DFT results

Compound, Symmetry, Method, Remark, ΔHf [eV/atom]
Lu4CTe3, Cmmm, r2SCAN meta-GGA, -, -1.18
TlSiP, R3m, SCAN, -, 0.17
Ba3Zn2Sn2Pb2, Cm, r2SCAN meta-GGA, -, -0.62
MgWSe4, P2/c, PET-OMat-S (machine-learned potential), -, -0.43
NbCr3C2N2, C2/m, r2SCAN meta-GGA, -, -0.30
CoFe7, Fm-3m, PET-OMat-S (machine-learned potential), -, 0.09
Nb2WReS8, Amm2, r2SCAN meta-GGA, doubtful: it includes the strain energy of another functional's geometry, -1.01
VSn2PtTe8, P-3m1, r2SCAN+rVV10, -, -0.27
La5Ag2Sn, I4/mcm, DFT-LDA, doubtful: it includes the strain energy of another functional's geometry, -0.33
In2F3, C2/m, r2SCAN meta-GGA, -, -2.26
Mo3Pd2, I4/mmm, GGA-PBEsol, -, 0.02
ordered CoS0.25Se0.75, Pmn2_1, DFT-LDA, -, -0.25